crystal  symmetry  system  method  remark  result
zinc-blende cadmium(II) telluride  -  substitutional Re on the Cd site (ReCd), overall spin moment 1 μB when the defect charge is +2, 0 μB when it is +1  HISS  such values missed their lab check  emission FWHM at 0 K for electron capture in charge state +2 0.13 eV
amorphous In-Ga-Zn oxide (In:Ga:Zn = 5:1:3)  -  O atom (bonded to 1 In, 1 Ga and 1 Zn; 3.99 Å from the defect) at interstitial H (charge +1; as a hydroxyl; nearest metals Zn at 2.3 Å, Zn at 2.4 Å, Zn at 2.6 Å, In at 2.8 Å and Zn at 3.0 Å)  LAK on r2SCAN geometries  such values missed their lab check; a learned potential made the glass  ¹⁷O quadrupole coupling C_Q (eQV_zz/h) 5.45 MHz
gaseous Si(OH)2(OMe)2  -  name: dihydroxydimethoxysilane  binary-encounter-Bethe (BEB) theory on G0W0 levels//ωB97X-D3(BJ)  not checked against measurements  energy of the electron-impact ionisation cross-section maximum 86 eV
amorphous phase of In-Ga-Zn-O with 1:1:4 cation stoichiometry  -  O atom (bonded to 1 In, 1 Ga and 2 Zn; 3.58 Å from the defect) at an O vacancy (charge +2; the missing O was bonded to 1 Ga and 2 Zn; nearest metals Zn at 2.1 Å, Zn at 2.3 Å, Ga at 2.9 Å, Zn at 3.1 Å and Zn at 3.2 Å)  DFT (r2SCAN)  not checked against measurements; a learned potential made the glass; without the cell's charged background, about 0.2 eV higher per unit of positive charge; with the core hole its sign may differ  O 1s binding energy shift in the initial-state approximation, relative to the O mean in the pristine film -0.29 eV; O 1s BE shift (initial state only, same atom, defective minus pristine) -0.20 eV
wurtzite AlN  P63mc  Ag on Al's site, net spin 1 μB at charge -1 and 0 μB at charge -2  DD-r2SCAN + one-dimensional multiphonon theory with HSE06 coupling  the carrier changes its orbital on the way; from an extrapolated curve; other routes probably dominate; such values missed their lab check badly, and real capture can be far faster  direct multiphonon hole capture cross-section at 300 K, charge state -2 1.5e-23 cm²
amorphous In-Ga-Zn oxide (In:Ga:Zn = 10:1:1)  -  In atom (bonded to 5 O at 2.03 to 2.27 Å), defect-free, quenched sample 7  r2SCAN with semicore states  such values missed their lab check, which had only other elements; a learned potential made the glass  ¹¹⁵In quadrupolar coupling constant C_Q 121 MHz
hafnium diboride  P6/mmm  vacancy-mediated migration of W, replacing hafnium, with a hafnium-site vacancy as its partner  RPBE on r2SCAN geometries  the same calculation in r2SCAN missed its lab check; may not be converged with the cell's size; a lower path may be missing  activation energy of diffusion at a fixed vacancy concentration 6.14 eV
molybdenum  Im-3m  germanium atoms randomly occupying molybdenum lattice sites, c = 3.0/100 per lattice site, no phonons, direction-averaged  PBEsol + Kubo-Greenwood  -  ρ_res 21.1 μΩ·cm; concentration-normalised residual resistivity of the defects 7.0 μΩ cm per % of sites
antiparallel bilayer of CdI2-type ZnCl2 on HfS2 in AbC CbA stacking  -  stacking sequence read from the bottom up, capital letters denote anions, lattice-matched by strain  rev-vdW-DF2  not checked against measurements  E − E(AbC AcB) 56.74 meV per unit cell; vertical distance between the nearest atomic planes of adjacent layers 3.564 angstrom; potential step (top vacuum minus bottom vacuum) 98.2 mV
reaction SiH3CH3* → CH3* + SiH3* on Ni-terminated δ-Ni2Si(100) (axes b < a < c) precovered with 2.9 PF3 per nm²  -  in-plane cell area 1.05 nm²  harmonic transition-state theory on RPBE//rev-vdW-DF2  it may split as it lands; the barrier may be too high, as the path starts above the reactants' lowest state; the layer rearranges into a higher form than its reference, and a lower one may exist  decadic logarithm of the forward rate coefficient in s⁻¹ at 200 °C -5.0; decadic logarithm of the forward rate coefficient in s⁻¹ at 300 °C -2.0; decadic logarithm of the forward rate coefficient in s⁻¹ at 400 °C 0.2
ZrF* on Al-terminated D0₂₃ (tI16) ZrAl₃(110)  -  -  RPBE//rev-vdW-DF2  the same calculation in rev-vdW-DF2 missed its lab check  formation energy w.r.t. Zr(s) + HF(g) + H₂(g) -2.11 eV
SiO₂(0001) α-quartz slab, initially clean with siloxane termination, following replacement of oxygen by fluorine (2.8 O nm⁻², 2 F for each)  -  reaction O(surface) + 2 HF(g) → 2 F(surface) + H2O(g), surface area of 1.44 nm² per cell  rev-vdW-DF2//r2SCAN+rVV10  not checked against measurements  avg. reaction energy, zero to current coverage -1.57 eV; average reaction energy from 1.4 per nm² to this coverage -1.44 eV
CO loss from adsorbed Ir(hfac)(CO)₂, Ir(hfac)(CO)₂* → Ir(hfac)(CO)* + CO*, on Ir(111) at an Si precoverage of 7.4 nm⁻²  -  1.61 nm² cell, hfac: hexafluoroacetylacetonate  harmonic transition-state theory on RPBE//rev-vdW-DF2  the barrier may be too high, as the path starts above the reactants' lowest state; may be too fast, as any rise to the separated fragments isn't counted  log10 of the fraction of gas-phase collisions with the surface that lead to reaction at 300 °C -7.8
single adatom of Sn at a step of type A (square microfacet) on Hf(0001)  -  -  RPBE  the same calculation in r2SCAN+rVV10 missed its lab check on barriers; the slab's magnetism may be an artefact  E_d on the upper terrace (hop mechanism) 0.159 eV; barrier to adatom hopping along the ascending step edge, on the lower terrace side 0.321 eV; activation energy for hopping down over the step edge, starting at the upper edge 0.944 eV; excess energy of the hop-down transition state over the terrace-hop transition state 0.831 eV; downhill exchange barrier at the step, from the upper edge 0.421 eV; excess energy of the exchange-descent transition state over the terrace-diffusion transition state 0.308 eV
rearranged form of amorphous Al2O3 with OH, then modified (added HCl: 5.4 per nm²)  -  recoil ejection of AlCl3 from the surface, kick along the outward normal to the group AlCl3 as a whole, which has 1 Al-O bond to the surface and whose Al lies 1.57 Å below the highest atom, 1.11 nm² cell at 0 K  HSE06 on r2SCAN geometries  not checked against measurements; a learned potential made the glass  unrelaxed removal energy of neutral AlCl₃ (all atoms fixed) 4.08 eV
tungsten silicide  I4/mmm  vacancy-mediated migration of Sb, replacing silicon, with a silicon-site vacancy as its partner  PBEsol on r2SCAN geometries  the same calculation in r2SCAN missed its lab check; may not be converged with the cell's size  activation energy of diffusion at a fixed vacancy concentration 0.04 eV